Calculated properties

1T-TiS2 (space group P-3m1) was studied in r2SCAN+rVV10, where its stiffness coefficient c11 equals 157 GPa, its stiffness coefficient c12 equals 32.3 GPa, its stiffness coefficient c13 equals 9.9 GPa, its stiffness coefficient c33 equals 42.2 GPa, its stiffness coefficient c44 equals 13.9 GPa and its stiffness coefficient c14 equals -3.4 GPa.